According to hybrid DFT (HSE06), a Si dangling bond (backed by two N and one O) near the interface of Si2N2O on Si(001) (3.5 Å into the amorphous Si2N2O from interface 1, total charge 0, reaction: Si• + HCl → Si-Cl + H) (remark: one path at one site in one model; an end point may not be fully relaxed; more than one step, with one saddle converged; not checked against measurements) has an ETS relative to neutral DB + HCl(g) of 1.57 eV.